Computed values

Within r²SCAN+rVV10, Hg3Cd3Sb2Br6 (space group P-3m1) is found to have an average net Bader charge per Hg atom of 0.12 e, an average net Bader charge per Cd atom of 0.93 e, an average net Bader charge per Sb atom of 0.17 e and an average net Bader charge per Br atom of -0.58 e. Au2BaF12 (space group P1, No. 1) was studied in r²SCAN+rVV10, where its average net Bader charge per Ba atom equals 1.78 e, its average net Bader charge per Au atom equals 2.19 e and its average net Bader charge per F atom equals -0.51 e. Within r²SCAN+rVV10, Ga2ZnTe2Se2 (space group P1, No. 1) is found to have an average net Bader charge per Zn atom of 0.69 e, an average net Bader charge per Ga atom of 0.88 e, an average net Bader charge per Te atom of -0.48 e and an average net Bader charge per Se atom of -0.75 e. Within r²SCAN+rVV10, HgCa2As2 (space group Cmc21, No. 36) is found to have an average net Bader charge per Ca atom of 1.43 e, an average net Bader charge per Hg atom of -0.24 e and an average net Bader charge per As atom of -1.31 e. Within r²SCAN+U, Ba2YCoO5 (space group P21/c) is found to have an average net Bader charge per Ba atom of 1.55 e, an average net Bader charge per Y atom of 2.19 e, an average net Bader charge per Co atom of 1.54 e and an average net Bader charge per O atom of -1.37 e. Within r²SCAN+rVV10, P2Te (space group C2/m, No. 12) is found to have an average net Bader charge per P atom of -0.03 e and an average net Bader charge per Te atom of 0.06 e. Within DFT (r2SCAN), AgScSe2O8 (space group C2/m, No. 12) is found to have an average net Bader charge per Ag atom of 0.79 e, an average net Bader charge per Sc atom of 2.21 e, an average net Bader charge per Se atom of 3.02 e and an average net Bader charge per O atom of -1.13 e. NaUI4Br2 (space group C2) was studied in r²SCAN+U, where its average net Bader charge per Na atom equals 0.88 e, its average net Bader charge per U atom equals 2.12 e, its average net Bader charge per I atom equals -0.47 e and its average net Bader charge per Br atom equals -0.57 e. Zn4Pt2Ir (space group Cmmm, No. 65) was studied in DFT (r2SCAN), where its average net Bader charge per Ir atom equals -0.77 e, its average net Bader charge per Pt atom equals -0.79 e and its average net Bader charge per Zn atom equals 0.58 e. PdGa8 (space group I4/mmm) was studied in DFT (r2SCAN), where its average net Bader charge per Pd atom equals -0.57 e and its average net Bader charge per Ga atom equals 0.07 e. In6Ag6Ba (space group Immm, No. 71) was studied in DFT (r2SCAN), where its average net Bader charge per Ba atom equals 1.16 e, its average net Bader charge per Ag atom equals -0.29 e and its average net Bader charge per In atom equals 0.09 e. CuFeZrHf (space group F-43m, No. 216) was studied in DFT (r2SCAN), where its average net Bader charge per Hf atom equals 1.24 e, its average net Bader charge per Zr atom equals 1.30 e, its average net Bader charge per Fe atom equals -1.38 e and its average net Bader charge per Cu atom equals -1.16 e.